DFT results

Task: estimate the MACE-MPA-0 (machine-learned potential) result for N1 O1 Sb1 Th2 [I-4m2].
Answer: polycrystalline shear modulus in the Voigt-Reuss-Hill approximation 53.33 GPa, E_VRH 135.3 GPa, elastic stiffness constant C11 186.8 GPa, elastic stiffness constant C12 62.70 GPa, elastic stiffness constant C13 53.78 GPa and elastic stiffness constant C33 166.8 GPa

Task: estimate the r2SCAN+D3(BJ) result for an atomically thin sheet of Re2 S3 Se1 [P-1] (1 layer).
Answer: cleavage energy Ecl 0.4 J m-2